Calculated properties

With DFT-PBEsol, we obtain for Te lattice diffusion in face-centred cubic Ag (remark: the same calculation in r2SCAN missed its lab check) an activation energy including any defect formation of 1.45 eV.
Calculations on O diffusion along the Σ3(111)[1-10] symmetric tilt GB in fcc Rh with DFT-r2SCAN (remark: this method missed its lab check) yield an activation energy including any defect formation (along [1-10]) of 1.42 eV, an activation energy including any defect formation (along [11-2]) of 1.42 eV, an activation energy in the easiest direction minus the bulk's of -0.11 eV and an activation energy in the easiest direction minus the bulk's, plus the segregation energy of -0.14 eV.
With DFT-r2SCAN, we obtain for GB diffusion of Al in the Σ5 (310)[001] symmetric tilt GB of fcc Cu (remark: this method missed its lab check) an activation energy including any defect formation (along [001]) of 0.92 eV.
Calculations on N diffusion in bulk hcp Ru with DFT-PBEsol (remark: the same calculation in r2SCAN missed its lab check) yield an activation energy including any defect formation of 1.06 eV.